First-principles data

With optB86b-vdW, we obtain for HfPt$_2$S$_4$Se$_2$ (No. 164) a theoretical smallest direct gap of 0.950 eV.